[RPBE] Σ5 (001) twist grain boundary in fcc Cu (remark: not checked against measurements): work of separation = 1.84 J/m²
[RPBE] the fcc Ir(111) / 3.5 Si atoms per nm² / fcc Ir(111) junction, listed from the bottom up, close-packed rows parallel, the two leads aligned (remark: the same calculation in r2SCAN missed its lab check; an idealized interface; the parted faces rebuild): work of separation (at the weakest cut) = 3.75 J/m²